According to PBEsol, orthorhombic trilithium vanadate [Pmn2₁, #31] (remark: doubtful) has a m_e* of 6.94 m0.

At the HSE06@PBE level, monoclinic BaGa₂As₂ [P2₁/c, #14] shows a calculated E_g of 1.64 eV.

According to SCAN, θ-aluminum(III) oxide (001) (10.9 Å film) (remark: doubtful: it includes the strain energy of another functional's geometry) has a specific surface energy of 1.75 J m⁻². Measurements on Al2O3 (phase not stated) find a mean surface energy of 0.905 J/m² (polycrystal).

According to PBE, orthorhombic MnFe₂ (001) [Fmmm, #69] (11.9 Å film) (remark: doubtful: it includes the strain energy of another functional's geometry) has a specific surface energy of 2.83 J m⁻².

At the r2SCAN level, Ti2SiGe [Pmmm] (under -1.2% of biaxial strain in the (100) plane (on the ordered crystal's own axes)) shows a N(E) within ~0.4 eV of E_F of 0.568 states/eV per atom.

At the r2SCAN level, tetragonal NbNiAl₂ (100) [I-4m2, #119] (3.8 Å film) shows a vacuum work function of 3.96 eV.

At the CHGNet 0.3.0+D3(BJ) (machine-learned potential) level, trigonal CdZnS₂ (11-20) [P3m1, #156] (6.0 Å film) shows a specific surface energy of 0.45 J m⁻².

According to rev-vdW-DF2, tetragonal WGeSi (110) [I4mm, #107] (4.6 Å film) has a N(E) within ~0.2 eV of E_F of 0.921 states/eV per atom.